Simulation summary

Calculations on V3FeSi4 (R3) with MACE-MPA-0 (machine-learned potential) yield an elastic stiffness constant C44 of 53.89 GPa, a ν (Hill average) of 0.348, a longitudinal sound speed in the polycrystalline material of 6.575 km s⁻¹, a polycrystalline transverse sound velocity of 3.171 km s⁻¹ and a Debye temperature (elastic) of 455.9 K.